First-principles data

zinc-blende SiC (3C, F-43m) with 3.7% In substitution on the Si sublattice (1.8×10²¹ dopants/cm³) (neutral dopants on a regular lattice, r2SCAN cell of the dopant-free crystal, SOC off) was studied in LAK on r2SCAN geometries (remark: not checked against measurements; its carriers are neither clearly free nor bound; the valence band edge is ill-defined), where its calculated centre of gravity of the minority-spin impurity band in the band gap above the top of the valence band equals 0.29 eV, its calculated minority-spin in-gap impurity band minimum (energy above the VBM) equals 0.03 eV, its calculated top of the spin-down (minority) in-gap impurity band, referenced to the valence band top equals 0.53 eV, its minority-spin in-gap impurity band filling equals 52 %, its projection of the spin-down (minority) in-gap impurity band onto the In atom equals 16 % and its contribution from the neighbours of In to the impurity band in the band gap (minority spin) equals 36 %.
In-doped 4H-SiC (P6₃mc, 3.0×10²¹ cm⁻³, 6.25% of Si sites substituted) (r2SCAN cell dimensions of the dopant-free crystal, periodic neutral dopants, h site 4-fold coordinated by C, local point group 3m, spin-orbit effects excluded) was studied in DFT-r2SCAN (remark: not checked against measurements; another form is close in energy, and other methods may prefer it; its carriers are neither clearly free nor bound; the valence band edge is ill-defined), where its calculated centre of gravity of the minority-spin impurity band in the band gap above the top of the valence band equals 0.33 eV, its calculated minority-spin in-gap impurity band minimum (energy above the VBM) equals -0.28 eV, its calculated top of the spin-down (minority) in-gap impurity band, referenced to the valence band top equals 0.74 eV, its minority-spin in-gap impurity band filling equals 39 %, its projection of the spin-down (minority) in-gap impurity band onto the In atom equals 21 % and its contribution from the neighbours of In to the impurity band in the band gap (minority spin) equals 53 %.
Within TASK on r2SCAN geometries, 3C-SiC (F-43m) with Al on 0.926% of the C sites (4.5×10²⁰ cm⁻³) (periodic array of neutral dopants, at the undoped r2SCAN lattice, no spin-orbit coupling) (remark: not checked against measurements) is found to have a calculated centre of gravity of the minority-spin impurity band in the band gap above the top of the valence band of 1.33 eV, a calculated minority-spin in-gap impurity band minimum (energy above the VBM) of 1.28 eV, a calculated top of the spin-down (minority) in-gap impurity band, referenced to the valence band top of 1.39 eV, a minority-spin in-gap impurity band filling of 67 %, a projection of the spin-down (minority) in-gap impurity band onto the Al atom of 19 % and a contribution from the neighbours of Al to the impurity band in the band gap (minority spin) of 30 %.
N-doped Si (Fd-3m, 9.2×10²⁰ cm⁻³, 1.85 at.% substitutional N) (regular array of uncharged dopant atoms, r2SCAN-optimized cell of the undoped host, site point group 3m, spin-orbit effects omitted) was studied in DFT-r2SCAN (remark: not checked against measurements; another form is close in energy, and other methods may prefer it), where its calculated centre of gravity of the minority-spin impurity band in the band gap above the top of the valence band equals 0.73 eV, its calculated minority-spin in-gap impurity band minimum (energy above the VBM) equals 0.11 eV, its calculated top of the spin-down (minority) in-gap impurity band, referenced to the valence band top equals 1.02 eV, its minority-spin in-gap impurity band filling equals 2 %, its projection of the spin-down (minority) in-gap impurity band onto the N atom equals 14 % and its contribution from the neighbours of N to the impurity band in the band gap (minority spin) equals 36 %.